Calculations on MnAg₂Au (I4̄m2) with r²SCAN yield a distance between nearest silver atoms of 2.86 Å, a minimum Mn–Ag interatomic distance of 2.86 Å and a minimum Mn–Au interatomic distance of 2.86 Å. Calculations on PbRh₃O₆ (Cmmm) with r²SCAN yield a ΔE_f of -1.01 eV per atom. Calculations on Zr3NiRhAuAl3 (P-6) with r²SCAN yield a total DOS at the Fermi energy calculated with SOC of 0.27 per eV per atom. With r²SCAN, we obtain for Zn₂Al₃ (C2/m) an ε_2^inter(0.5 eV) of 209, an ε_2^inter(0.75 eV) of 128, an ε_2^inter(1 eV) of 83, an ε_2^inter(1.25 eV) of 53, an ε_2^inter(1.5 eV) of 43 and an ε_2^inter(2 eV) of 24. Calculations on TiMoCrMn (F4̄3m) with r²SCAN yield a titanium 3d density of states at the Fermi energy per eV per titanium atom of 0.46, a molybdenum 4d density of states at the Fermi energy per eV per molybdenum atom of 0.22, a chromium 3d density of states at the Fermi energy per eV per chromium atom of 0.74 and a manganese 3d density of states at the Fermi energy per eV per manganese atom of 0.48. With r²SCAN, we obtain for Nb2SiC (P63/mmc) an elastic constant C11 of 313 GPa, an elastic constant C12 of 143 GPa, an elastic constant C13 of 173 GPa, an elastic constant C33 of 358 GPa and an elastic constant C44 of 194 GPa. With r²SCAN, we obtain for Mg3Pd2Zn (P4/mmm) an elastic constant C11 of 102 GPa, an elastic constant C12 of 76.5 GPa, an elastic constant C13 of 72.4 GPa, an elastic constant C33 of 101 GPa, an elastic constant C44 of 64.7 GPa and an elastic constant C66 of 61.3 GPa. With r2SCAN+rVV10, we obtain for HgGeI₄ (C2/m) a minimum Ge–I interatomic distance of 3.00 Å and a minimum Hg–I interatomic distance of 3.02 Å. With r²SCAN, we obtain for Li₃Np₂ZrS₆ (C2/m) a minimum Li–S interatomic distance of 2.60 Å, a minimum Zr–S interatomic distance of 2.61 Å and a minimum Np–S interatomic distance of 2.78 Å. Calculations on Ca₃SbBO₃ (P6₃/mmc) with r²SCAN yield a modulus of rigidity (G) of 45.7 GPa, an elastic modulus of 112 GPa, a Poisson's ratio of 0.22, a mass per unit volume of 3.43 g/cm3, a bulk modulus under hydrostatic loading of 65.4 GPa and a universal elastic anisotropy (A_U) of 0.22. Calculations on Ca₂In₅Bi₅ (C2/m) with r2SCAN+rVV10 yield an In 5s electron count per atom (filled states) of 1.4, an occupied In 5s band centre relative to E_F of -4.94 eV, an In 5p electron count per atom (filled states) of 1.9, a Bi 6s electron count per atom (filled states) of 1.8, an occupied Bi 6s band centre relative to E_F of -10.67 eV and a Bi 6p electron count per atom (filled states) of 3.3. With r2SCAN+rVV10, we obtain for BaBi₂As₂ (R3̄m) a reflectance at 450 nm of 47 %, a reflectance at 550 nm of 45 %, a reflectance at 633 nm of 44 % and a reflectance at 650 nm of 42 %. With r2SCAN+rVV10, we obtain for Sr₆IrAu (C2/m) a B_0 of 18 GPa. With r²SCAN, we obtain for LaMn₄S₈ (R3̄m) a minimum Mn–S interatomic distance of 2.40 Å and a minimum La–S interatomic distance of 2.86 Å. Calculations on HfRh₄Zn₂Ge (P4/mmm) with r²SCAN yield a mean Bader charge on hafnium atoms of 1.76 e, a mean Bader charge on rhodium atoms of -0.73 e, a mean Bader charge on zinc atoms of 0.38 e and a mean Bader charge on germanium atoms of 0.39 e. With r2SCAN+U+rVV10, we obtain for C₄H₁₂Cu₃Mo₂N₂O₁₀ (P1̄) a ΔE_hull of 199 meV per atom and a mass per unit volume of 3.58 g/cm3. Calculations on Cu₇As (Fm3̄m) with r²SCAN yield a Fermi-level density of states of 0.27 per eV per atom. Calculations on Mg16CrAl12 (R3m) with r²SCAN yield a net spin moment of 0.00 μB/atom. With r2SCAN+rVV10, we obtain for Sr₂AgSb (Fm3̄m) a splitting of the top two valence bands of 1.81 eV. With r²SCAN, we obtain for Ba₂InHfO₆ (Fm3̄m) a local magnetic moment on O of 0.17 Bohr magnetons. Calculations on PrCu₄Al₈ (I4/mmm) with r²SCAN yield a minimum Cu–Al interatomic distance of 2.56 Å, a distance between nearest aluminum atoms of 2.65 Å and a minimum Pr–Al interatomic distance of 3.08 Å. Calculations on Ba₂MnSe₃ (Cmcm) with r2SCAN+rVV10 yield a linear pressure coefficient of E_g of -65.2 meV/GPa, a theoretical band gap volume deformation potential of 1.76 eV, a theoretical hydrostatic deformation potential of the lowest direct gap (dE/d ln V) of 1.71 eV, a volume dependence of the magnetic moment, ∂ln m/∂ln V of 0.05 and a bulk modulus under hydrostatic loading of 26.9 GPa. Calculations on Zr₃NiPtCuAl₃ (P6̄) with r²SCAN (remark: metallic, and in good metals electrons carry most of the heat) yield an electronic part of the thermal conductivity at 300 K derived from the electrical resistivity via the W–F law of 14 W m⁻¹ K⁻¹, a bulk/shear modulus ratio of 2.07, a longitudinal acoustic velocity of 5.72 km/s, a shear sound velocity of 3.10 km/s, a Debye sound velocity v_D of 3.46 km/s, a θ_Debye of 403 K and a κ_ph,min of 1.0 W m⁻¹ K⁻¹. With r²SCAN, we obtain for MnAs₄ (C2/m) a modulus of rigidity (G) of 26.7 GPa, an elastic modulus of 64.9 GPa, a Poisson's ratio of 0.21, a mass per unit volume of 5.47 g/cm3, a bulk modulus under hydrostatic loading of 33.5 GPa and a universal elastic anisotropy (A_U) of 0.76.